Calculated properties

rock-salt SrO(0 0 1) (space group Fm-3m), 10.4 Å film / PBE / conduction band minimum below the vacuum level 1.2 eV; vs expt.: SrO (Fm-3m): electron affinity = 1 eV
Ag3 Ga2 Li3 (space group P-6m2), neutral Ga vacancy (site 2 of 2), 24-atom cell, from the pure elements / PBEsol / ΔEf 0.9 eV